Calculated properties

Task: estimate the PBEsol on HSE06 geometries result for Cd on Ga's site next to Sc on Ga's site in wurtzite GaN (P63mc) (charge 0, spin 1/2, about Cs symmetry, nucleus: Ga with 4 N at 1.93 to 1.95 Å, 1.95 Å from the atom with the most spin, mean of 2 alike).
Answer: nuclear quadrupole coupling constant (NQCC) of gallium-69 10.3 MHz and Voronoi atomic spin population ρ -0.001 electrons

Q: What does DD-PBE0 on HSE06 geometries give for C on O's site next to interstitial Li in β-Ga2O3 (C2/m) (charge 0, spin 1/2, on the O site with 4 Ga at a mean 2.01 Å, about C1 symmetry, nucleus: Ga with 5 O at 1.95 to 2.17 Å and 1 C at 2.05 Å, 2.05 Å from the atom with the most spin) (remark: this charge is never the stable one)?
A: The nuclear quadrupole coupling constant (NQCC) of gallium-69 is -36.3 MHz and the Voronoi atomic spin population ρ is 0.021 electrons.